Relaxed structures from a DFT study of Ga on Al's site near the interface of Al2O3 on GaN(0001)

They can include metastable forms and reference structures, such as a clean host or a free molecule. Learned potentials proposed many of the starting structures, and made any amorphous part.

A periodic cell (Al103Ga151H8N150O158), relaxed in HSE06:
570
Lattice="11.037 11.47 0 -11.92 11.47 0 -0.3313 -0.3754 23.6772" pbc="T T T"
N -3.616 5.495 0.047
N 0.792 10.086 0.042
N -4.063 16.975 0.048
N 0.353 21.561 0.037
N 2.524 4.005 0.08
N -0.524 4.783 0.127
N -3.181 13.927 0.118
N 8.3 13.926 0.115
N 2.089 15.474 0.1
N -0.969 16.266 0.1
N 0.337 1.688 0.197
N 4.746 6.269 0.172
N -4.516 8.549 0.155
N 6.96 8.56 0.155
N -7.572 9.366 0.188
N 3.903 9.366 0.194
N -5.38 11.642 0.236
N 6.096 11.645 0.242
N -0.105 13.159 0.198
N 4.307 17.735 0.174
N 1.682 7.063 0.26
N -1.434 7.827 0.293
N -2.325 10.879 0.294
N 9.154 10.893 0.283
N 1.244 18.536 0.258
N -1.878 19.313 0.299
Ga -8.933 10.628 0.739
Ga 2.542 10.627 0.747
Ga -6.759 12.955 0.671
Ga 4.716 12.956 0.68
Ga -9.76 13.664 0.702
Ga 1.716 13.664 0.71
Ga -4.564 15.213 0.67
Ga 6.913 15.207 0.676
Ga -1.003 3.008 0.773
Ga 1.224 5.243 0.802
Ga -1.902 6 0.805
Ga -4.924 6.748 0.774
Ga 3.48 7.574 0.822
Ga 0.339 8.357 0.836
Ga -5.809 9.828 0.825
Ga 5.667 9.831 0.831
Ga -0.515 11.34 0.798
Ga -1.444 14.493 0.756
Ga -7.61 15.942 0.751
Ga 3.872 15.941 0.76
Ga 0.773 16.716 0.792
Ga -2.341 17.477 0.792
Ga -5.366 18.224 0.772
Ga 3.04 19.044 0.818
Ga -0.099 19.83 0.832
Ga -0.954 22.808 0.797
Ga -2.795 9.076 0.888
Ga 8.682 9.089 0.886
Ga -3.618 12.202 0.851
Ga 7.858 12.203 0.855
N 2.112 2.207 2.673
N -0.977 2.976 2.725
N 4.305 4.496 2.714
N 1.227 5.267 2.746
N -4.948 6.79 2.736
N 6.528 6.794 2.734
N -8.938 10.627 2.706
N 2.539 10.627 2.714
N -0.525 11.379 2.743
N 10.953 11.379 2.741
N -6.735 12.917 2.663
N 4.742 12.917 2.673
N 1.671 13.675 2.681
N -1.417 14.45 2.716
N -4.525 15.205 2.674
N 6.954 15.202 2.68
N 3.867 15.965 2.723
N 0.785 16.738 2.74
N -2.308 17.491 2.748
N -1.866 6.018 2.757
N 3.435 7.568 2.76
N 0.352 8.335 2.772
N -2.755 9.092 2.811
N 8.72 9.098 2.81
N -5.83 9.858 2.763
N 5.646 9.86 2.769
N -3.631 12.166 2.779
N 7.845 12.167 2.783
N 2.996 19.037 2.757
N -0.088 19.807 2.769
Ga -8.487 12.411 3.339
Ga 2.99 12.41 3.347
Ga -6.28 14.691 3.328
Ga 5.199 14.69 3.337
Ga 0.354 1.702 3.357
Ga 2.548 3.981 3.36
Ga -0.536 4.753 3.388
Ga -3.638 5.502 3.361
Ga 4.762 6.278 3.358
Ga 1.672 7.048 3.395
Ga -1.42 7.806 3.392
Ga -4.523 8.572 3.405
Ga 6.955 8.573 3.406
Ga -7.61 9.362 3.368
Ga 3.867 9.361 3.375
Ga 0.794 10.117 3.404
Ga -2.299 10.887 3.396
Ga 9.179 10.889 3.398
Ga -5.412 11.66 3.363
Ga 6.065 11.66 3.371
Ga -0.091 13.174 3.356
Ga -3.192 13.961 3.363
Ga 8.285 13.959 3.373
Ga 2.105 15.453 3.358
Ga -0.979 16.226 3.381
Ga -4.079 16.975 3.353
Ga 4.321 17.749 3.359
Ga 1.23 18.518 3.389
Ga -1.863 19.278 3.384
Ga 0.355 21.587 3.399
N 0.348 1.698 5.317
N 2.539 3.988 5.32
N -0.535 4.753 5.343
N -3.629 5.521 5.316
N 4.758 6.294 5.312
N 1.664 7.047 5.345
N -1.415 7.812 5.344
N -4.511 8.593 5.348
N 6.965 8.593 5.35
N -7.612 9.362 5.321
N 3.865 9.361 5.328
N 0.785 10.111 5.35
N -2.292 10.885 5.345
N 9.184 10.887 5.347
N -5.402 11.657 5.314
N 6.075 11.657 5.323
N -8.496 12.412 5.3
N 2.983 12.41 5.311
N -0.094 13.168 5.318
N -3.18 13.945 5.322
N 8.298 13.945 5.332
N -6.279 14.699 5.29
N 5.202 14.699 5.301
N 2.099 15.459 5.322
N -0.977 16.224 5.337
N -4.072 16.992 5.307
N 4.318 17.765 5.314
N 1.223 18.517 5.339
N -1.858 19.283 5.336
N 0.343 21.582 5.343
Ga 4.314 4.503 5.923
Ga -4.948 6.802 5.949
Ga 6.53 6.798 5.946
Ga -8.047 7.574 5.947
Ga -6.734 12.923 5.943
Ga -4.515 15.213 5.942
Ga 3.873 15.976 5.925
Ga -0.087 -0.078 5.988
Ga 2.104 2.206 5.971
Ga -0.968 2.968 5.977
Ga -4.072 3.744 5.953
Ga 1.225 5.264 5.987
Ga -1.866 6.029 5.965
Ga 3.432 7.57 5.952
Ga 0.345 8.326 5.989
Ga -2.732 9.097 5.973
Ga 8.745 9.096 5.969
Ga -5.844 9.876 5.954
Ga 5.633 9.874 5.96
Ga -8.934 10.635 5.969
Ga 2.544 10.633 5.978
Ga -0.53 11.391 5.99
Ga -3.632 12.156 5.954
Ga 7.846 12.156 5.963
Ga 4.745 12.923 5.952
Ga 1.661 13.677 5.971
Ga -1.413 14.44 5.973
Ga 0.782 16.736 5.982
Ga -2.31 17.499 5.957
Ga -0.098 19.797 5.98
N -0.076 -0.086 7.945
N 2.096 2.208 7.933
N -0.959 2.96 7.94
N -4.066 3.75 7.907
N 4.311 4.517 7.868
N -1.869 6.03 7.917
N -4.937 6.824 7.894
N 6.539 6.819 7.891
N -8.052 7.583 7.898
N 3.426 7.579 7.904
N 0.349 8.321 7.945
N -2.711 9.099 7.925
N 8.763 9.098 7.92
N -5.847 9.889 7.9
N 5.63 9.888 7.91
N -8.946 10.638 7.918
N 2.534 10.635 7.931
N -3.628 12.144 7.908
N 7.847 12.147 7.919
N -6.746 12.928 7.89
N 4.734 12.93 7.907
N 1.655 13.678 7.938
N -1.403 14.431 7.937
N -4.511 15.217 7.891
N 3.872 15.991 7.874
N -2.314 17.498 7.908
N -0.096 19.791 7.934
N 1.216 5.268 7.96
N -0.514 11.383 7.95
N 0.776 16.737 7.957
Ga -2.739 2.46 8.534
Ga 2.57 3.985 8.54
Ga -6.709 6.313 8.485
Ga 4.769 6.303 8.487
Ga -4.5 8.629 8.511
Ga 6.978 8.619 8.509
Ga -7.615 9.375 8.532
Ga 3.863 9.365 8.543
Ga -5.41 11.68 8.548
Ga -3.191 13.93 8.524
Ga -6.287 14.71 8.499
Ga 5.193 14.718 8.503
Ga 2.129 15.46 8.537
Ga -4.077 17.002 8.548
Ga 0.35 1.677 8.626
Ga -0.573 4.756 8.578
Ga -3.634 5.543 8.551
Ga 1.677 7.062 8.577
Ga -1.411 7.797 8.584
Ga -10.688 10.093 8.603
Ga 0.789 10.091 8.615
Ga -2.285 10.89 8.575
Ga 9.194 10.886 8.572
Ga 6.069 11.675 8.556
Ga -8.497 12.41 8.578
Ga 2.979 12.408 8.576
Ga -0.097 13.149 8.619
Ga -1.018 16.229 8.572
Ga 1.235 18.536 8.566
Ga -1.856 19.265 8.576
N -6.693 6.337 10.41
N 4.784 6.324 10.41
N -4.486 8.686 10.443
N 6.99 8.671 10.44
N -6.291 14.731 10.425
N 5.19 14.742 10.443
N -2.736 2.466 10.472
N 2.598 3.986 10.501
N -3.663 5.552 10.514
N -1.404 7.766 10.54
N -7.624 9.39 10.471
N 3.853 9.377 10.487
N -2.255 10.902 10.525
N 9.214 10.898 10.52
N -5.434 11.728 10.495
N 6.036 11.722 10.518
N -8.521 12.409 10.534
N 2.957 12.412 10.546
N -3.192 13.932 10.456
N 2.163 15.458 10.506
N -1.046 16.229 10.547
N -4.104 17.007 10.507
N 1.257 18.512 10.548
N -1.851 19.233 10.528
N 0.346 1.648 10.624
N -0.604 4.755 10.554
N 1.699 7.039 10.563
N -10.676 10.035 10.565
N 0.806 10.032 10.586
N -0.099 13.123 10.625
Ga -4.072 3.74 11.028
Ga 1.224 5.226 11.005
Ga -4.532 15.197 11.045
Ga 0.777 16.702 10.995
Ga -1 2.94 11.142
Ga 4.376 4.56 11.069
Ga -4.962 6.894 11.067
Ga 6.518 6.871 11.061
Ga -7.991 7.606 11.074
Ga 3.494 7.583 11.094
Ga -2.7 9.125 11.088
Ga 8.775 9.117 11.082
Ga -5.849 9.937 11.062
Ga 5.634 9.911 11.066
Ga 4.703 13.007 11.123
Ga -1.467 14.415 11.115
Ga 3.935 16.055 11.075
Ga 2.125 2.225 11.202
Ga -8.939 10.626 11.199
Ga 2.545 10.617 11.206
Ga -3.644 12.156 11.164
Ga 7.844 12.152 11.164
Ga -6.772 12.999 11.165
Ga 1.664 13.702 11.175
Ga -0.103 19.725 11.235
Ga -1.942 6.035 11.271
Ga 0.343 8.245 11.256
Ga -11.988 11.282 11.287
Ga -0.508 11.286 11.3
Ga -2.392 17.505 11.275
H -3.616 12.117 12.704
H 7.855 12.128 12.703
O 1.097 5.048 12.837
O -4.875 7.424 12.825
O 6.597 7.381 12.823
O 0.718 16.514 12.826
O -7.599 7.542 12.874
O 3.884 7.481 12.896
O -2.374 8.986 12.918
O 5.346 9.936 12.885
O -6.152 10.016 12.878
O -7.113 13.401 12.943
O 4.328 13.537 12.94
O -4.607 14.851 12.868
O 6.897 14.882 12.861
O -7.166 16.231 12.916
O 4.334 16.301 12.932
O -2.851 20.457 12.909
O 1.849 2.478 13.043
O -1.571 14.446 13.026
O -1.079 3.017 13.079
O -2.442 6.155 13.131
O -8.923 10.85 13.081
O -0.218 10.753 13.105
O 2.602 10.876 13.093
O 1.5 13.856 13.086
O -2.912 17.624 13.116
O -0.203 19.369 13.133
O -0.692 22.201 13.085
O 0.244 7.881 13.178
Al -3.317 7.704 13.661
Al -6.307 14.772 13.746
Al 5.254 14.904 13.749
Al -3.767 19.157 13.658
Al 0.518 3.602 13.79
Al 5.324 8.316 13.815
Al -6.173 8.408 13.803
Ga 0.079 14.994 13.793
Al -2.743 2.913 13.894
Al 4.022 6.042 13.93
Al 0.839 6.39 13.947
Al -7.322 10.91 13.947
Al -3.213 14.379 13.897
Al 3.565 17.598 13.92
Al 0.401 17.884 13.902
Al 4.188 10.763 13.965
Al -0.884 9.241 14.066
Al 2.933 13.623 14.106
Al -1.354 20.689 14.054
Al -10.344 11.152 14.29
Al 1.137 11.213 14.333
Al -9.071 13.877 14.53
O 8.226 12.798 14.73
O -0.29 5.247 14.827
O 2.424 6.197 14.776
O -3.251 12.802 14.756
O -0.803 16.947 14.772
O 1.978 17.695 14.772
Al -2.143 5.753 14.913
O -4.494 8.642 14.85
O 6.97 8.597 14.86
O 5.074 11.945 14.94
Al -2.582 17.24 14.918
O -6.376 6.893 15.031
O -7.243 9.424 14.973
O 4.272 9.35 15.003
O -6.374 11.938 15.016
O 3.728 14.989 14.983
O -7.784 15.06 15.006
O 5.104 6.822 15.054
O -1.836 7.631 15.106
O -2.336 19.146 15.098
O 0.43 0.802 15.16
O -2.487 4.032 15.185
O -2.012 10.257 15.214
O 9.462 10.258 15.21
O -8.861 12.218 15.206
O 2.634 12.219 15.184
O -0.02 12.344 15.177
O -5.227 14.444 15.217
O 6.264 14.442 15.2
O -2.894 15.493 15.183
O 0.279 21.124 15.23
O 0.728 9.694 15.254
O 1.362 3.155 15.359
Al -1.769 11.985 15.386
Al 9.719 11.977 15.35
Al 6.59 12.609 15.547
Al -4.882 12.637 15.599
O 0.435 14.899 15.586
O -3.96 5.937 15.66
O -4.384 17.391 15.661
Al -3.495 9.649 15.945
Al 8.006 9.592 15.935
Al -4.971 7.335 16.114
Al 6.518 7.296 16.134
Al -3.998 4.218 16.302
Al -4.42 15.68 16.305
Al 2.404 6.475 16.529
O 7.252 11.053 16.509
Al -7.409 12.297 16.503
Al 4.056 12.297 16.496
Al -0.554 16.298 16.478
Al 1.926 17.885 16.544
Al 0.629 1.976 16.631
Al -0.178 5.052 16.63
O -4.199 11.101 16.563
Al -7.448 9.119 16.656
Al 4.068 9.122 16.696
Al 0.104 13.456 16.7
Al -7.563 15.424 16.737
Al 3.907 15.377 16.717
O -1.145 1.44 16.822
O -8.952 8.169 16.847
O 0.738 6.464 16.925
O 2.564 8.207 16.853
Al 0.978 9.131 16.902
O -1.616 12.819 16.913
Al 0.543 20.625 16.889
O -1.761 5.824 16.961
Al -1.858 7.607 17.026
O -2.168 17.238 16.959
O 0.322 17.679 17.042
Al -2.281 19.016 17.034
O -3.506 8.276 17.079
O -3.935 19.715 17.098
O -5.769 12.893 17.207
O 5.718 12.87 17.15
O -6.168 8.037 17.341
O -8.1 13.828 17.287
O 3.383 13.798 17.302
O 3.238 5.207 17.422
O 5.328 8.019 17.358
O -0.705 8.895 17.441
O -7.519 10.729 17.447
O 3.975 10.739 17.447
O 5.491 15.939 17.361
O -5.989 15.982 17.37
O 2.842 16.648 17.411
O -1.123 20.321 17.423
O -0.021 3.544 17.507
O -0.657 14.951 17.692
O -2.96 3.81 17.776
O -3.431 15.247 17.798
Al -1.907 2.446 18.017
Al 6.717 11.8 18.032
Al -4.755 11.841 18.087
O -10.421 12.864 18.116
O 1.056 12.857 18.133
Al -2.306 13.931 18.088
O -9.917 9.87 18.475
O 1.555 9.86 18.487
Al -2.417 5.35 18.703
O 8.058 12.628 18.719
Al -2.833 16.791 18.688
O -3.427 12.656 18.8
O -1.777 7.216 19.003
Al -8.608 13.793 18.979
Al 2.832 13.783 18.975
O -2.196 18.665 18.994
Al -6.416 7.669 19.061
Al 5.074 7.667 19.079
Al -1.213 9.286 19.129
Al -1.642 20.755 19.099
O -5.579 10.788 19.239
O 5.908 10.786 19.228
Al 1.074 11.446 19.228
Al -10.395 11.456 19.209
Al -6.014 16.102 19.195
Al 5.441 16.097 19.186
Al -7.397 10.645 19.344
O -0.639 10.995 19.342
O -1.078 22.48 19.288
Al 0.307 3.458 19.385
O 2.133 3.67 19.355
O -0.771 4.952 19.448
Al 2.935 5.311 19.382
O -6.829 6.003 19.423
O 4.653 6.003 19.432
O -7.74 8.806 19.414
O 3.745 8.81 19.41
O -2.805 10.1 19.372
O 8.685 10.102 19.354
Al 4.087 10.651 19.359
O 1.665 15.138 19.351
Al 2.485 16.769 19.375
O -0.923 2.186 19.5
O 1.682 6.637 19.468
Al -0.166 14.912 19.474
O 1.249 18.109 19.502
O -8.527 12.074 19.595
O 2.947 12.067 19.607
O -1.365 13.611 19.625
O -1.271 16.394 19.628
O -3.95 5.193 19.701
Al 1.941 8.442 19.655
Al -2.075 11.942 19.714
Al 9.413 11.956 19.669
O -7.111 14.748 19.675
O 4.35 14.745 19.678
O -4.379 16.675 19.707
Al 1.497 19.912 19.652
Al -0.191 6.656 19.814
Al -0.625 18.122 19.82
O -4.996 8.092 19.94
Al -4.381 9.684 19.874
Al 7.113 9.688 19.87
O 6.492 8.1 19.952
O 0.115 8.489 20.086
O -0.326 19.976 20.073
O -10.348 11.198 21.132
O 1.14 11.185 21.151
O 0.534 3.618 21.312
O 3.048 5.128 21.308
O -7.508 10.618 21.316
O 3.979 10.616 21.323
O 2.616 16.582 21.309
O -2.632 12.069 21.442
O 8.867 12.097 21.401
O -5.198 13.555 21.362
O 6.287 13.57 21.352
O 0.11 15.081 21.359
O -9.443 8.664 21.471
O 2.04 8.652 21.472
O -8.516 13.753 21.55
O -6.114 16.243 21.543
O 5.364 16.241 21.544
O -2.517 3.854 21.588
O -0.701 6.308 21.556
O -4.25 9.742 21.643
O 7.242 9.761 21.638
O 2.965 13.746 21.563
Al -6.681 14.416 21.563
Al 4.792 14.417 21.557
O -2.978 15.325 21.608
Al -4.318 16.602 21.649
O -1.102 17.836 21.59
Al -3.881 5.122 21.651
O -3.463 6.911 21.727
O -6.657 7.638 21.749
O 4.826 7.642 21.748
O -1.455 9.248 21.748
Al -8.757 11.924 21.67
Al 2.724 11.921 21.682
O -3.894 18.395 21.733
O -1.89 20.743 21.745
Al 0.473 9.589 21.769
Al 0.031 21.065 21.76
Al 2.234 3.638 21.866
Al -0.872 4.513 21.92
Al -4.855 8.057 21.891
Al 6.633 8.07 21.894
Al -3.58 13.598 21.904
Al 7.9 13.602 21.904
Al 1.803 15.105 21.892
Al -1.322 16.017 21.859
Al 4.479 5.894 21.986
Al -7.819 9.005 22.009
Al 3.662 9.003 22.017
Al 4.035 17.36 21.987
Al -1.854 7.514 22.144
Al 8.764 10.48 22.142
Al -2.287 19.008 22.15
Al -2.727 10.453 22.155
H -0.016 1.293 22.855
H 1.348 6.715 22.919
H -5.674 11.238 22.895
H 5.801 11.238 22.901
H -0.454 12.766 22.857
H 0.899 18.19 22.918
N -8.827 11.982 23.65
N 2.651 11.98 23.66
N -6.663 14.339 23.658
N 4.817 14.336 23.663
